K4In4Ge19 (P-43n), (100) surface | r2SCAN meta-GGA | work function: 3.7 eV